{"formula": "Ca2CuFeO3Se", "sg": "P4/nmm", "xc": "MACE-MPA-0 (machine-learned potential)", "softest optical mode frequency at q = 0 (negative if unstable) [cm-1]": -79.68}
{"formula": "Li2SiZn", "sg": "F-43m", "case": "Mg_Li center (next to 4 Li and 4 Si), 1 in every 16 substituted", "xc": "HSE06", "calculated ε(lowest unoccupied) − ε(highest occupied) [eV]": 0.000}
{"formula": "InN8Sc4Y3", "sg": "R3m", "case": "neutral V_Sc center (site 3 of 4), simulation box of 48 atoms", "xc": "r2SCAN+D3(BJ)", "remark": "doubtful: the moment doesn't fit the electron count, so bands are partly filled on this k-mesh", "total spin magnetic moment of the cell [μB]": 2.125, "highest spin moment of any atom [μB]": 0.373}
{"formula": "N2Nb3(10-11) slab", "sg": "R-3c", "case": "4.3 Å thin film", "xc": "HSE06", "calculated VBM–CBM gap [eV]": 0.00}